We ran rVV10 on zirconium ditelluride (space group R-3m) (+2.4% [11-20] uniaxial strain, lateral dimensions fixed) and found that its density of states N(E) averaged over approximately EF ± 0.2 eV is 0.279 states/eV per atom, its mean magnitude of the group velocity on the Fermi surface is 4.231 10⁵ m/s, its strain energy Es is 3.456 meV atom⁻¹ and its uniaxial tensile stress (negative in compression) is 1.474 GPa. When ZrMo2NbN4 (space group P4/mmm) (on the lattice of ZrTi2NbN4) is calculated with HSE06, the density of states N(E) averaged over approximately EF ± 0.2 eV is 0.469 states/eV per atom.